Simulation summary

formula, system, theory, remark, ⁷¹Ga quadrupole coupling C_Q (eQV_zz/h) [MHz], quadrupolar asymmetry
low-density amorphous structure of InGaZnO4 at 5.53 grams per cubic centimetre, "Ga atom (bonded to 4 O; 3.66 Å from the defect) at interstitial H (charge -1; as a hydroxyl; nearest metals In at 2.6 Å, Ga at 2.6 Å, Ga at 3.1 Å, In at 3.3 Å and Ga at 3.4 Å)", r2SCAN, "such values missed their lab check; a learned potential made the glass; metals trap two of the electrons, and in HSE06 such forms are almost never as stable as charge +1", -12.3, 0.30